[r2SCAN] ZnGa₂SiAs₄ (I4̄2m, no. 121), (211) surface: surface energy = 0.82 J/m²
[r2SCAN] K2TiO3 (Cmcm), (110) surface: surface energy = 0.49 J/m²
[r2SCAN] Ni7RhSi16 (Fm-3m), (110) surface, no spin: surface energy = 1.25 J/m²
[r2SCAN] hexagonal ScRuSi, (202̄1) surface: surface energy = 2.21 J/m²
[r2SCAN] antiperovskite Ti₃InC (Pm3̄m, no. 221), (111) surface: surface energy = 2.42 J/m²
[r2SCAN] Ba₄AlSi₃ (Pmm2, no. 25), (001) surface: surface energy = 0.28 J/m²
[r2SCAN] Ba16Zr12Ti3GeO48 (Fm-3m), (001) surface: surface energy = 1.14 J/m²
[r2SCAN+rVV10] TiNbTc₂ (Fm3̄m, no. 225), (331) surface: surface energy = 3.40 J/m²
[r2SCAN+rVV10] YRh₃ (P6₃/mmc, no. 194), (101̄1) surface: surface energy = 2.31 J/m²
[RPBE] Pd₆S (P3̄1c, no. 163), (101̄1) surface: surface energy = 0.93 J/m²
[r2SCAN+rVV10] SrPt2As2 (P21/c), (21-2) surface: surface energy = 0.97 J/m²
[r2SCAN+rVV10] Sr₂GeSe₄ (Ama2, no. 40), (010) surface: surface energy = 0.56 J/m²
[r2SCAN] Cu₂ZnSiTe₂S₂ (C2, no. 5), (101) surface: surface energy = 0.42 J/m²
[r2SCAN+rVV10] CS₂ (carbon bisulfide) (Cmce, no. 64), (112) surface: surface energy = 0.11 J/m²
[r2SCAN] KCu₄Se₃ (P4/mmm, no. 123), (102) surface: surface energy = 0.25 J/m²
[r2SCAN+rVV10] Ag₂CdSiTe₄ (I4̄, no. 82), (101) surface: surface energy = 0.38 J/m²